Task: estimate the DFT (r2SCAN) result for CrRh₃ (Pm3̄m).
Answer: magnetic moment per atom 0.00 Bohr magnetons per atom